* reaction Ti(N(CH3)2)4(g) + 2 SiH3Cl(g) → TiSi2(s) + 2 HN(CH3)2(g) + 2 CH3NCH2(g) + 2 H2(g) + 2 HCl(g): CCSD(T) with measured sublimation enthalpies and rev-vdW-DF2's formation energy of the solid enthalpy of reaction at 298 K 3.17 eV
* Ru(CO)4 adsorbed on Ru/Si-terminated CsCl-type RuSi(110) precovered with 14.4 Si per nm², 0.97 nm² cell: RPBE//rev-vdW-DF2 (remark: the same calculation in rev-vdW-DF2 missed its lab check on clean surfaces; an adsorbed state may be short-lived; it may split as it lands) ΔΔE_ads vs. clean surface (positive = weaker binding) 1.04 eV
* Pca2_1 Hf0.5Zr0.5O2(111) ferroelectric capacitor with Rh(111) electrodes under short-circuit boundary conditions, 6 cation planes thick, ordered alloy, fcc Rh strained to fit the film, abrupt single-domain model, polarization counted from cubic fluorite, with 1/2 O removed for each outermost cation at its top interface, polarized away from the top interface, at the interface that the polarization points away from: r2SCAN+rVV10 (remark: not checked against measurements) areal number density of film O to electrode Rh contacts 6.6 per nm², smallest interatomic separation between film-side O and electrode-side Rh 2.06 angstrom, average length of interfacial contacts between O atoms of the film and Rh atoms of the electrode 2.19 angstrom, areal number density of film Zr to electrode Rh contacts 19.9 per nm², smallest interatomic separation between film-side Zr and electrode-side Rh 2.68 angstrom, average length of interfacial contacts between Zr atoms of the film and Rh atoms of the electrode 3.25 angstrom
* layer-ordered La-doped monoclinic HfO2 (P21/c), dopants on 12.5% of the cation sites filling adjacent cation planes in turn normal to the polar phase's a axis, with compensating vacancies on 3.12% of the O sites, Hf28La4O62 supercell, zero stress: DFT (r2SCAN) (remark: not checked against measurements) shortest cell edge in the pseudocubic setting 5.189 angstrom, second-longest pseudocubic lattice parameter 5.196 angstrom, longest pseudocubic axis 5.367 angstrom
* ordered In0.25Al0.75As (P-43m, no. 215), Ti_i, chemically ordered alloy: DD-RSH-CAM (remark: a lower state may be missing; a less sure level; this method missed its lab check on levels) spectral width of the emission at T = 300 K (e⁻ capture, initial q = +2) 0.23 eV
* bare (111)-oriented Rh, band of the symmetric C-H stretch of CH2 bonded to C and Rh (mixed with the antisymmetric C-H stretch of CH3 bonded to C; symmetric C-H stretch of CH3 bonded to C; one mode per cell) at the reacting site after the step ZnEt2 → ZnEt* + Et*, slab model with a cell area of 1.0 nm²: r2SCAN+rVV10 (remark: the product may have lower forms) mean bond distance of the stretching bonds 1.097 angstrom, k∥ (Cartesian, interatomic, along the bond) 29.0 eV/Å², proportion of the band due to the named motion 52 %
* amorphous SiO2 with 4.1 OH per nm², band of the bend of OH bonded to Si (mixed with the Si-O stretch of OH bonded to Si; 2 modes per cell) at the reacting site after the step O-H* + O-HfI3* → (O)2HfI2* + HI (earlier: HfI4 binds at O-H and loses I as HI), 1.5 nm² cell: DFT-PBEsol (remark: not checked against measurements; one small patch, and a learned potential made the glass; the product may have lower forms; less sure, as it couples to atoms that were held) IR band intensity per simulation cell (electric field along the surface normal) 35 km/mol
* reaction O2* → 2 O* on Ir(111) precovered with 2.5 Me-amd per nm², 1.61 nm² cell, Me-amd: N,N'-dimethylacetamidinate: RPBE//rev-vdW-DF2 (remark: any barrier to entering the layer is left out) transition-state energy referenced to the vapor-phase reactant -1.11 eV